According to r²SCAN, an O atom (bonded to 3 Ga; 2.60 Å from the defect) at an O vacancy holding one H (charge -1; as H on metal; the missing O was bonded to 2 Ga and 2 Zn; nearest metals Ga at 1.4 Å, Ga at 1.7 Å, Ga at 2.1 Å, Ga at 3.0 Å and Ga at 3.6 Å) in Ga-Zn-O in the amorphous phase (Ga:Zn at. ratio 5:1) (remark: such values missed their lab check; a learned potential made the glass; metals trap two of the electrons, and in HSE06 such forms are almost never as stable as charge +1; the sign means little, as η is near 1) has a quadrupole coupling C_Q of ¹⁷O of 4.87 MHz and a field-gradient asymmetry η of 0.91.
According to HSE06-D3(BJ)//r2SCAN+rVV10, the etch step *OH + *OH → *O + H2O(g) (H2O forming from OH and a neighbouring OH; once the site has reacted with 2 HCl) on bare (100)-oriented MgO substrate (1.41 nm² cell) (remark: the initial surface may have a lower form) has a calculated gap of the thin slab with its surface states (before the step) of 4.57 eV, a highest occupied level of the slab (before the step, relative to vacuum) of -7.38 eV and a lowest unoccupied level of the slab (before the step, relative to vacuum) of -2.80 eV.